DFT results

## MnGeO4 (Pnma)
r²SCAN+rVV10 results
highest magnetic moment on any atom: 2.50 μB
J_s: 0.00 T
ferromagnetic stabilization energy relative to the lowest competing magnetic order: -1 meV per magnetic atom

## GAG (Ia-3d)
r²SCAN+rVV10 results
remark: the magnetic order is undecided
highest magnetic moment on any atom: 6.87 μB
J_s: 0.00 T
ferromagnetic stabilization energy relative to the lowest competing magnetic order: -1 meV per magnetic atom

## Zr3NbAl2 (P-3m1)
DFT (r2SCAN) results
highest magnetic moment on any atom: 0.35 μB
J_s: 0.00 T
absolute value of the spin polarization at E_F: 0.00 %
ferromagnetic stabilization energy relative to the lowest competing magnetic order: -8 meV per magnetic atom

## CaY8Mn7O24 (P-1)
r²SCANh results
highest magnetic moment on any atom: 3.30 μB
J_s: 0.69 T
ferromagnetic stabilization energy relative to the lowest competing magnetic order: 2 meV per magnetic atom

## NiCr2O7 (Pa-3)
r²SCAN+U results
highest magnetic moment on any atom: 1.68 μB
J_s: 0.00 T
ferromagnetic stabilization energy relative to the lowest competing magnetic order: -4 meV per magnetic atom

## Na3Dy4Cu24NiO32 (R-3)
r²SCAN+U results
remark: 4f moments left out; the magnetic order is undecided
highest magnetic moment on any atom: 1.73 μB
J_s: 0.01 T
absolute value of the spin polarization at E_F: 17 %

## Ba7LaMnNb15O48 (P1)
DFT (r2SCAN) results
remark: the magnetic order is undecided
highest magnetic moment on any atom: 2.44 μB
J_s: 0.03 T

## CaCe3Co4Si4 (P4mm)
DFT (r2SCAN) results
highest magnetic moment on any atom: 0.88 μB
J_s: 0.01 T
absolute value of the spin polarization at E_F: 37 %

## MoFeAs2 (Pnma)
DFT (r2SCAN) results
highest magnetic moment on any atom: 2.20 μB
J_s: 0.00 T
absolute value of the spin polarization at E_F: 0.00 %
ferromagnetic stabilization energy relative to the lowest competing magnetic order: -9 meV per magnetic atom

## Ba3PdV4(PO4)8 (P1)
r²SCAN+U results
remark: the magnetic order is undecided
highest magnetic moment on any atom: 0.84 μB
J_s: 0.07 T
ferromagnetic stabilization energy relative to the lowest competing magnetic order: 0.0 meV per magnetic atom

## TiTa3S6 (P6_3/mcm)
r²SCAN+rVV10 results
remark: the magnetic order is undecided
highest magnetic moment on any atom: 0.80 μB
J_s: 0.07 T
absolute value of the spin polarization at E_F: 80 %
ferromagnetic stabilization energy relative to the lowest competing magnetic order: 0.0 meV per magnetic atom

## La5Ni2Si3 (P21/m)
DFT (r2SCAN) results
remark: the magnetic order is undecided
highest magnetic moment on any atom: 0.11 μB
J_s: 0.03 T
absolute value of the spin polarization at E_F: 22 %

## NiGa2O4 (P4122)
r²SCANh results
highest magnetic moment on any atom: 1.68 μB
J_s: 0.00 T
ferromagnetic stabilization energy relative to the lowest competing magnetic order: -3 meV per magnetic atom

## Sm2NiSiI (P-6m2)
DFT (r2SCAN) results
remark: 4f moments left out; the magnetic order is undecided
highest magnetic moment on any atom: 0.13 μB
J_s: 0.08 T
absolute value of the spin polarization at E_F: 44 %

## GaVO3 (P6_3/mmc)
r²SCAN+U results
remark: the magnetic order is undecided
highest magnetic moment on any atom: 1.62 μB
J_s: 0.45 T
ferromagnetic stabilization energy relative to the lowest competing magnetic order: 0.0 meV per magnetic atom

## Lu3Ta12NbO36 (Pm)
DFT (r2SCAN) results
remark: the magnetic order is undecided
highest magnetic moment on any atom: 1.01 μB
J_s: 0.04 T
ferromagnetic stabilization energy relative to the lowest competing magnetic order: 0.0 meV per magnetic atom

## Fe5GaGe2 (I4/mmm)
DFT (r2SCAN) results
highest magnetic moment on any atom: 2.80 μB
J_s: 1.52 T
absolute value of the spin polarization at E_F: 40 %
ferromagnetic stabilization energy relative to the lowest competing magnetic order: 64 meV per magnetic atom

## Y2ScSi2 (Immm)
DFT (r2SCAN) results
highest magnetic moment on any atom: 0.28 μB
J_s: 0.00 T
absolute value of the spin polarization at E_F: 0.00 %
ferromagnetic stabilization energy relative to the lowest competing magnetic order: -54 meV per magnetic atom

## Nd5Zn4I (P4/mmm)
r²SCAN+rVV10 results
remark: 4f moments left out; the magnetic order is undecided
highest magnetic moment on any atom: 0.16 μB
J_s: 0.06 T
absolute value of the spin polarization at E_F: 17 %
ferromagnetic stabilization energy relative to the lowest competing magnetic order: 1 meV per magnetic atom

## Fe8TiO14 (R3)
r²SCAN+U results
highest magnetic moment on any atom: 3.95 μB
ferromagnetic stabilization energy relative to the lowest competing magnetic order: -225 meV per magnetic atom

## Sr12IrTa7O32 (P1)
hybrid DFT (HSE06) results
remark: the magnetic order is undecided
highest magnetic moment on any atom: 0.82 μB
J_s: 0.03 T

## LiLa4Ni (F-43m)
DFT (r2SCAN) results
highest magnetic moment on any atom: 0.02 μB
J_s: 0.01 T
absolute value of the spin polarization at E_F: 1 %

## Ti2Si (P6_222)
DFT (r2SCAN) results
highest magnetic moment on any atom: 0.23 μB
J_s: 0.00 T
absolute value of the spin polarization at E_F: 2 %

## MnScAlO4 (Pnma)
r²SCAN+U results
highest magnetic moment on any atom: 4.24 μB
J_s: 0.00 T
ferromagnetic stabilization energy relative to the lowest competing magnetic order: -15 meV per magnetic atom